Calculated properties

At the DFT (r2SCAN) level, Ba2Pd6CuGe (C2/m) shows a principal EFG component V_zz at the Ba site of 1.57 ×10²¹ V/m², an EFG asymmetry parameter η at the Ba site of 0.75, a Ba quadrupolar coupling magnitude of 8.95 MHz, a Ba NQR frequency ν_NQR (highest line) of 4.87 MHz, a principal EFG component V_zz at the Cu site of -5.09 ×10²¹ V/m² and an EFG asymmetry parameter η at the Cu site of 0.18.

At the r2SCAN+rVV10 level, VPS4 (P-1) shows an avg. spin mag. moment per V (own + induced) of 2 Bohr magnetons.

At the r2SCAN + spin-orbit coupling level, BaAg4S3 (Cmcm) shows an energy separation of the spin-split valence bands of 0.00 meV, a spin-splitting parameter α of the valence band of 0.00 eV Å, a spin-orbit-induced spin splitting in the conduction band of 0.00 meV and a k-linear conduction-band spin-splitting coefficient of 0.00 eV Å.

At the DFT (r2SCAN) level, Ba2RhPd3In4 (P-4m2) shows a plasma energy of 3.86 eV, a Fermi velocity v_F (rms) of 4.41 ×10⁵ m/s, a ρ_0 × λ of 16.6 ×10⁻¹⁶ Ω m², a lowest Drude plasma frequency of 2.77 eV, a plasma frequency along the direction where it is highest of 4.30 eV and a ρ × λ (best axis) of 12.8 ×10⁻¹⁶ Ω m².

According to DFT (r2SCAN), RbTl2F8 (C2/m) has a ΔE_f of -2.05 eV atom⁻¹.

According to r2SCAN+rVV10, AgGa2Te4 (P-42m) has an average QTAIM charge of Ag of 0.11 e, an average QTAIM charge of Ga of 0.68 e and an average QTAIM charge of Te of -0.37 e.

At the r2SCAN+rVV10 level, Cs2Be2S3 (C2/c) shows a Be–S nearest-neighbor distance of 1.99 Å and a Cs–S nearest-neighbor distance of 3.49 Å.

According to DFT (r2SCAN), Ti₂Mn₃Al (P4/mmm) has a principal EFG component V_zz at the Ti site of 1.88 ×10²¹ V/m², an EFG asymmetry parameter η at the Ti site of 0.00, a Ti quadrupolar coupling magnitude of 11.2 MHz, a Ti NQR frequency ν_NQR (highest line) of 2.40 MHz, a principal EFG component V_zz at the Al site of -1.54 ×10²¹ V/m² and an EFG asymmetry parameter η at the Al site of 0.00.